DFT results

rucklidgeite (Bi<sub>2</sub>PbTe<sub>4</sub>), (0001)-oriented surface, Te termination above Bi by r2SCAN+rVV10 → calculated surface bandgap E<sub>g</sub> 0.78 eV
half-Heusler RhSbTi (110), RhSbTi termination above RhSbTi by r2SCAN → calculated surface bandgap E<sub>g</sub> 0.30 eV
BaNi(SO4)2 (No. 12), (11-1) surface plane, terminated by half a layer of BaO2 over SO by r2SCAN+U → calculated surface bandgap E<sub>g</sub> 3.26 eV
BaZrF6 (Cmme), (111) surface, ending in F (out of BaF2) over F, BaF (out of BaF2) and Zr by r2SCAN → calculated surface bandgap E<sub>g</sub> 6.54 eV
Hf<sub>3</sub>O<sub>12</sub>Y<sub>4</sub> (112) (P-1), O termination above O and 4 O by r2SCAN → calculated surface bandgap E<sub>g</sub> 4.54 eV
Gd<sub>2</sub>O<sub>11</sub>Ti<sub>4</sub> (001) (C2/c), 2 O termination above GdTiO by r2SCAN → calculated surface bandgap E<sub>g</sub> 3.32 eV
CaMgPSbSr (100) (Cmc2<sub>1</sub>), CaMgPSbSr termination above CaMgPSbSr by r2SCAN+rVV10 → calculated surface bandgap E<sub>g</sub> 1.20 eV
TaVO4 (C2/m), (110) surface, ending in O over O and V by r2SCAN+U → calculated surface bandgap E<sub>g</sub> 1.62 eV
C<sub>18</sub>H<sub>16</sub>CdN<sub>14</sub>O<sub>2</sub> (2-10) (P-1), H termination above H<sub>3</sub>N by r2SCAN+rVV10 → calculated surface bandgap E<sub>g</sub> 3.32 eV
AgTeO2(NO3) (Pbcn), (100) surface, ending in O over O and AgTeON by r2SCAN → calculated surface bandgap E<sub>g</sub> 2.28 eV
AsOYZn (101) (P4/nmm), Y termination above ZnO by r2SCAN → calculated surface bandgap E<sub>g</sub> 1.36 eV
FeO<sub>7</sub>RbSe<sub>2</sub> (10-110) (R-3m), O termination above O, O and Se by r2SCAN+U → calculated surface bandgap E<sub>g</sub> 1.82 eV
α-As<sub>2</sub>BaZn<sub>2</sub> (001), As termination above Zn by r2SCAN → calculated surface bandgap E<sub>g</sub> 0.54 eV
La<sub>2</sub>S<sub>5</sub>Zr (100) (Pnma), ZrS termination above 2 S by r2SCAN → calculated surface bandgap E<sub>g</sub> 1.42 eV
BiLa<sub>3</sub>O<sub>7</sub> (110) (Cmcm), half a plane of La<sub>2</sub>Bi<sub>2</sub> termination above 3 O by r2SCAN → calculated surface bandgap E<sub>g</sub> 1.83 eV
AgCoO<sub>4</sub>Pt (101) (Imma), half a plane of Co termination above Ag by r2SCAN+U → calculated surface bandgap E<sub>g</sub> 0.10 eV